| Compound | Symmetry | Case | Functional | Remark | Result |
|---|---|---|---|---|---|
| interstitial H near the interface of amorphous La2O3 on amorphous HfO2 | - | 5.3 Å into the amorphous La2O3 from interface 2, bonded to 1 La + 1 O at charge +1, bonded to 3 La at charge -1 | hybrid DFT (HSE06) | one site in one model; a metastable level; includes a wider rearrangement of the stack; the H stays a proton, with its electrons on the stack's own atoms; this method missed its lab check; includes rebonding | vertical level above valence band of amorphous La2O3 (charge 0 to +1) 2.51 eV; relaxation energy after the vertical transition (charge 0 to +1) 1.46 eV; mass-weighted displacement ΔQ between the charge states (+1/0) 23.1 amu^½ Å |
| amorphous InGaZnO_x (In/Ga/Zn molar ratio 5/1/3) | - | O atom (bonded to 4 In; 3.57 Å from the defect) at an O vacancy (charge 0; the missing O was bonded to 4 In; nearest metals In at 1.8 Å, In at 1.9 Å, In at 1.9 Å, In at 3.6 Å and In at 3.7 Å) | DFT (r2SCAN) | not checked against measurements; a learned potential made the glass; with the core hole its sign may differ | initial-state O 1s binding-energy shift (relative to its element's mean in the defect-free film) -0.33 eV; initial-state O 1s binding-energy shift (relative to the same atom without the defect) 0.15 eV |
| AlGa$_3$P$_4$ | P$\bar{4}$3m, #215 | K$_\text{Ga}$, an ordered alloy | DD-RSH-CAM | - | transition level above valence band (+1/0) 0.33 eV; transition level below conduction band (+1/0) 2.05 eV; transition level above valence band (0/-1) 0.93 eV; transition level below conduction band (0/-1) 1.45 eV; transition level above valence band (-1/-2) 1.26 eV; transition level below conduction band (-1/-2) 1.11 eV |
| gas-phase dissociative ionization e⁻ + Mn(MeCp)(CO) → Mn(CO) + MeCp⁺ + 2 e⁻ | - | - | CCSD(T)//ωB97X-D3(BJ) | not checked against measurements; spin-contaminated; a ground state's spin is unsure; a ligand is only loosely held, with no true bond | thermochemical threshold energy at 0 K 11.01 eV |